DFT results

r2SCAN+rVV10 predicts that the reaction Cl* + Si3H8 → SiH3* + SiH2(SiH3)Cl on Si0.5Ge0.5(100)-(2×1), with one Cl on each dimer atom (1.22 nm² cell) (remark: not checked against measurements; one random arrangement of the alloy) has a reaction energy (from the separated reactants to the adsorbed products) of -0.77 eV, a reaction energy (from the separated reactants to the separated products) of -0.62 eV and a desorption energy of the gaseous product of 0.15 eV. rev-vdW-DF2//r2SCAN+rVV10 gives HfCl4 adsorbed on a full inhibitor layer of 1,2-ethanedithiol (bound by ethanedithiol → C2H5S2* + ½ H2; 6.1 per nm²) on bare Cu(111) surface (1.48 nm² cell) (remark: not checked against measurements) a molecular adsorption energy (negative if bound) of -0.65 eV. transition-state theory on r2SCAN+rVV10 predicts that the reaction C4H12NSi* → CH3* + C3H9NSi* at a full inhibitor layer of bis(dimethylamino)dimethylsilane (bound by SiMe2(NMe2)2 → SiC4H12N* + C2H6N*; 1.3 per nm²) on bare W(110) surface (1.48 nm² cell) (remark: this method missed its lab check on layers' densities and losses; with estimated vibrations) has a Arrhenius activation energy of the forward reaction (250 °C) of 0.73 eV, a log10 of the prefactor of the forward reaction in s⁻¹ (250 °C) of 12.9, a log10 of the rate constant of the forward reaction in s⁻¹ (250 °C) of 5.9 and a log10 of the forward rate per site in s⁻¹, ignoring the reverse reaction (250 °C) of 5.9. optB88-vdW//r2SCAN+rVV10 gives the reaction [C2H6N]* + Ru(cymene)(chd) → [C2H6N]Ru(cymene)* + chd (Ru(cymene)(chd) = (1,3-cyclohexadiene)(p-cymene)ruthenium) at a full inhibitor layer of bis(dimethylamino)dimethylsilane (bound by SiMe2(NMe2)2 → SiC4H12N* + C2H6N*; 1.1 per nm²) on pristine (100) surface of TiN (1.78 nm² cell) (remark: not checked against measurements; from a constrained structure, not a true saddle) a transition-state energy (relative to the separated reactants) of 1.79 eV and an activation barrier (from the adsorbed state) of 2.81 eV. r2SCAN+rVV10 gives the reaction RuCp2 → Ru(C5H5)* + C5H5* (RuCp2 = bis(cyclopentadienyl)ruthenium) on hydroxylated m-HfO$_2$(-111) (2.3 terminal OH/nm², 2.3 bridging OH/nm²) (1.31 nm² cell) (remark: this method missed its lab check on barriers; the adsorbed and transition states count from slightly different forms of the surface) an activation barrier (from the adsorbed state) of 1.99 eV. optB88-vdW//r2SCAN+rVV10 gives the reaction CoCp2 → C10H9Co* + H* (by C-H scission; CoCp2 = bis(cyclopentadienyl)cobalt) at a full inhibitor layer of (dimethylamino)trimethylsilane (bound by SiMe3(NMe2) → SiC5H14N* + ½ H2; 1.9 per nm²), less one molecule per cell, on bare Ru(0001) (1.57 nm² cell) (remark: not checked against measurements) a reaction energy (from the separated reactants to the adsorbed products) of -1.83 eV. transition-state theory on ωB97M-V//r2SCAN+rVV10 predicts that tetrakis(dimethylamido)hafnium adsorbed on a full inhibitor layer of (dimethylamino)dimethyl(octyl)silane (bound by SiMe2(nOct)(NMe2) + H* → SiC10H23* + C2H7N; 2.8 per nm²), less one molecule per cell, on OH-terminated amorphous SiO$_2$ (4.1 OH nm⁻²) (1.45 nm² cell) (remark: not checked against measurements; a better pose may have been missed; one patch of a glass that a learned potential made; the reference layer relaxed to a lower form; the slab has a lower form; with estimated vibrations) has a Arrhenius activation energy of molecular desorption (250 °C) of 0.87 eV, a log10 of the rate constant of molecular desorption in s⁻¹ (150 °C) of 8.7, a log10 of the rate constant of molecular desorption in s⁻¹ (250 °C) of 10.7 and a log10 of the rate constant of molecular desorption in s⁻¹ (350 °C) of 12.0. transition-state theory on r2SCAN+rVV10 predicts that the reaction [C4H9S]* + Hf(NMe2)4 → NMe2* + [C4H9S]Hf(NMe2)3 (Hf(NMe2)4 = tetrakis(dimethylamido)hafnium) at a full inhibitor layer of butanethiol (bound by BuSH → C4H9S* + H*; 4.4 per nm²), less one molecule per cell, on bare NiSi(010) slab cut from the Pnma cell with b as its shortest edge (1.13 nm² cell, gas at 10 Pa) (remark: not checked against measurements; crowded by its periodic images; from a constrained structure, not a true saddle; other bonds change too; the reference layer relaxed to a lower form; the slab has a lower form; with estimated vibrations) has a log10 of the net rate per site in s⁻¹, ignoring competing reactions (150 °C) of -22.1, a log10 of the net rate per site in s⁻¹, ignoring competing reactions (250 °C) of -19.2 and a log10 of the net rate per site in s⁻¹, ignoring competing reactions (350 °C) of -17.3. optB88-vdW//r2SCAN+rVV10 predicts that H2 adsorbed on amorphous WO3 with 4.1 OH per nm² (a model of tungsten's native oxide), carrying the product of O-H* + Ru(dmpd)2 → O-Ru(dmpd)* + Hdmpd (1.46 nm² cell) (remark: not checked against measurements; one patch of a glass that a learned potential made; the precursor's own reaction is doubtful) has a molecular adsorption energy (negative if bound) of -0.41 eV. transition-state theory on optB88-vdW//r2SCAN+rVV10 gives the reaction C2H2N3* + H2O → triazole + OH* at a full inhibitor layer of 1,2,4-triazole (bound by triazole + NH2* → C2H2N3* + NH3; 3.4 per nm²) on amorphous Si$_3$N$_4$, surface groups: 4.3 NH$_2$/nm² + 4.3 NH/nm² (1.16 nm² cell, gas at 10 Pa) (remark: r2SCAN+rVV10 missed its lab check on layers' densities and losses; a higher saddle may lie on the way; a lower path may exist; its edge-sharing tetrahedra may be unusually reactive; one patch of a glass that a learned potential made; the loss may only thin the layer; the slab has a lower form) a log10 of the net rate per site in s⁻¹, ignoring competing reactions (150 °C) of -18.4, a log10 of the net rate per site in s⁻¹, ignoring competing reactions (250 °C) of -14.9, a log10 of the net rate per site in s⁻¹, ignoring competing reactions (350 °C) of -12.5 and a log10 of the net rate per site in s⁻¹, ignoring competing reactions (450 °C) of -10.8. optB88-vdW//r2SCAN+rVV10 gives the reaction Hf(NMe2)4 → Hf(NMe2)3* + NMe2* (Hf(NMe2)4 = tetrakis(dimethylamido)hafnium) at a full inhibitor layer of aniline (bound by aniline → C6H6N* + H*; 3.6 per nm²) on CoSi$_2$(111) terminating in a Si-Co-Si sandwich layer, without adsorbates (1.10 nm² cell) (remark: not checked against measurements; a surface atom is drawn up, over an unknown barrier; from a constrained structure, not a true saddle) a transition-state energy (relative to the separated reactants) of 2.70 eV, an activation barrier (from the adsorbed state) of 3.70 eV and a shift of the transition-state energy by the inhibitor (inhibited less uninhibited surface, each at its best site) of 5.21 eV. transition-state theory on r2SCAN+rVV10 predicts that the reaction AlCl3 → AlCl2* + Cl* at a full inhibitor layer of aniline (bound by aniline → C6H6N* + ½ H2; 2.6 per nm²) on bare Mo(110) surface (1.54 nm² cell, gas at 10 Pa) (remark: not checked against measurements; the inhibitors move aside, over an unknown barrier; the product can fall back, so it assumes a further step that takes 1 s; with estimated vibrations) has a log10 of the net rate per site in s⁻¹, ignoring competing reactions (150 °C) of -19.4, a log10 of the net rate per site in s⁻¹, ignoring competing reactions (250 °C) of -15.7 and a log10 of the net rate per site in s⁻¹, ignoring competing reactions (350 °C) of -13.2. transition-state theory on optB88-vdW//r2SCAN+rVV10 gives the reaction F* + Hf(MeCp)2Me(OMe) → OMe* + Hf(MeCp)2MeF (Hf(MeCp)2Me(OMe) = methoxo(methyl)bis(methylcyclopentadienyl)hafnium) on F-terminated amorphous Al$_2$O$_3$ (7.2 F nm⁻²) (2.22 nm² cell, gas at 10 Pa) (remark: r2SCAN+rVV10 missed its lab check on sticking probabilities; a higher saddle may lie on the way; one patch of a glass that a learned potential made; the slab has a lower form) a Arrhenius activation energy of the reaction from the adsorbed state (250 °C) of 1.24 eV, a log10 of the rate constant of the reaction from the adsorbed state in s⁻¹ (250 °C) of 0.2, a log10 of the reverse rate constant in s⁻¹ (250 °C) of 7.2 and a log10 of the reaction probability per collision (250 °C) of -0.2. transition-state theory on r2SCAN+rVV10 predicts that HfCl4 adsorbed on a full inhibitor layer of aniline (bound by aniline → aniline*; 1.8 per nm²) on bare Pt(111) surface (1.67 nm² cell) (remark: not checked against measurements; it binds more strongly between the inhibitors; rates may be too high at low temperature; with estimated vibrations) has a log10 of the prefactor of molecular desorption in s⁻¹ (250 °C) of 17.2, a log10 of the rate constant of molecular desorption in s⁻¹ (150 °C) of 2.4, a log10 of the rate constant of molecular desorption in s⁻¹ (250 °C) of 5.2 and a log10 of the rate constant of molecular desorption in s⁻¹ (350 °C) of 7.1. transition-state theory on rev-vdW-DF2//r2SCAN+rVV10 predicts that the reaction MoCl5 → MoCl4* + Cl* on bare β-Mo2N(001) (1.44 nm² cell, gas at 10 Pa) (remark: this method missed its lab check on sticking probabilities; its electronic state is in doubt; r2SCAN+rVV10's magnetism here may be an artefact; the slab has a lower form) has a Arrhenius activation energy of the reaction from the adsorbed state (250 °C) of 0.32 eV, a log10 of the rate constant of the reaction from the adsorbed state in s⁻¹ (250 °C) of 9.9, a log10 of the reverse rate constant in s⁻¹ (250 °C) of 5.1 and a log10 of the reaction probability per collision (250 °C) of 0.0. r2SCAN+rVV10 predicts that the reaction HfCpCl3 → C5H4Cl3Hf* + H* (by C-H scission, with the H going to the surface's N; HfCpCl3 = trichloro(cyclopentadienyl)hafnium) on bare TaN(100), cubic phase, distorted (1.54 nm² cell) (remark: a structure isn't fully relaxed; the ideal slab's distortion is peculiar to this cell) has a Bader charge of the reacting Ta atom at the transition state of 1.86 e, a Bader charge of the reacting N atom at the transition state of -1.73 e, a Bader charge of the reacting C atom at the transition state of -0.52 e and a Bader charge of the reacting H atom at the transition state of 0.37 e. rev-vdW-DF2//r2SCAN+rVV10 gives tetrakis(dimethylamido)hafnium adsorbed on a full inhibitor layer of (dimethylamino)trimethylsilane (bound by SiMe3(NMe2) + H* → SiC3H9* + C2H7N; 3.4 per nm²) on Si(100)-(2×1), with one OH and one H on each dimer, and every OH on the same side of the row (1.18 nm² cell) (remark: not checked against measurements) a molecular adsorption energy (negative if bound) of -0.52 eV. transition-state theory on rev-vdW-DF2//r2SCAN+rVV10 predicts that the reaction O-H* + Ru(PhEt)(Et-chd) → O-Ru(Et-chd)(PhEt·H)* (Ru(PhEt)(Et-chd) = (1-ethyl-1,4-cyclohexadiene)(ethylbenzene)ruthenium) on amorphous MoO$_3$, OH coverage 4.1 nm⁻² (native MoOx model) (1.46 nm² cell, gas at 10 Pa) (remark: this method missed its lab check on sticking probabilities; a higher saddle may lie on the way; a lower path may exist; one patch of a glass that a learned potential made; the product can fall back, so it assumes a further step that takes 1 s; with estimated vibrations) has a log10 of the net rate per site in s⁻¹, ignoring competing reactions (150 °C) of -11.2, a log10 of the net rate per site in s⁻¹, ignoring competing reactions (250 °C) of -9.2, a log10 of the net rate per site in s⁻¹, ignoring competing reactions (350 °C) of -9.3 and a log10 of the net rate per site in s⁻¹, ignoring competing reactions (450 °C) of -10.1. rev-vdW-DF2//r2SCAN+rVV10 gives the reaction Hf(NMe2)4 → C8H23HfN4* + H* (by C-H scission; Hf(NMe2)4 = tetrakis(dimethylamido)hafnium) at a full inhibitor layer of butanethiol (bound by BuSH + OH* → C4H9S* + H2O; 3.8 per nm²) on Ru(0001) surface covered by disordered RuO$_2$ with 3.8 OH/nm² (Ru native-oxide model) (1.57 nm² cell) (remark: not checked against measurements; its electronic state is in doubt; one patch of a glass that a learned potential made) a reaction energy (from the separated reactants to the adsorbed products) of 0.36 eV. HSE06-D3(BJ)//r2SCAN+rVV10 gives the reaction Ru(cymene)(chd·H)* + H2 → RuH(cymene)(chd·H)* + H* (with that H on an atom that held the fragment) on hydroxylated monoclinic ZrO2(-111), with 4.5 bridging OH per nm², carrying the product of O-H* + Ru(cymene)(chd) → O-Ru(cymene)(chd·H)* (1.33 nm² cell) (remark: not checked against measurements) a reaction energy (from the separated reactants to the adsorbed products) of -0.24 eV. transition-state theory on r2SCAN+rVV10 gives the reaction Ru(dmbd)(CO)3 → Ru(dmbd)(CO)2* + CO* (Ru(dmbd)(CO)3 = tricarbonyl(2,3-dimethylbutadiene)ruthenium) on bare WC(0001) with W termination (0.88 nm² cell, gas at 10 Pa) (remark: this method missed its lab check on sticking probabilities; a lower path may exist; other bonds change too; the product can fall back, so it assumes a further step that takes 1 s) a log10 of the net rate per site in s⁻¹, ignoring competing reactions (150 °C) of -2.4, a log10 of the net rate per site in s⁻¹, ignoring competing reactions (250 °C) of -1.8, a log10 of the net rate per site in s⁻¹, ignoring competing reactions (350 °C) of -1.4 and a log10 of the net rate per site in s⁻¹, ignoring competing reactions (450 °C) of -1.0. rev-vdW-DF2//r2SCAN+rVV10 gives the reaction Ge-H* + SnCl4 → Ge-SnCl3* + HCl on Ge(100)-2×1:H, with a single H on every dimer atom (1.28 nm² cell) (remark: r2SCAN+rVV10 missed its lab check on barriers; an approximate top, which may be no true saddle) an activation barrier (from the adsorbed state) of 0.94 eV and a transition-state energy (relative to the separated reactants) of 0.57 eV. r2SCAN+rVV10 predicts that the reaction O-H* + Ru(tmm)(CO)3 → O-Ru(CO)3(tmm·H)* (Ru(tmm)(CO)3 = tricarbonyl(trimethylenemethane)ruthenium) at a full inhibitor layer of (dimethylamino)trimethylsilane (bound by SiMe3(NMe2) + H* → SiC3H9* + C2H7N; 2.3 per nm²), less one molecule per cell, on hydroxylated rutile SnO$_2$(110) with terminal and bridging OH at 4.7 and 4.7 per nm² respectively (1.29 nm² cell) (remark: not checked against measurements; sensitive to the slab's thickness) has a transition-state energy (relative to the separated reactants) of 0.71 eV, an activation barrier (from the adsorbed state) of 1.43 eV, a shift of the transition-state energy by the inhibitor (inhibited less uninhibited surface, each at its best site) of 0.06 eV and a reaction energy (from the separated reactants to the adsorbed products) of -0.57 eV.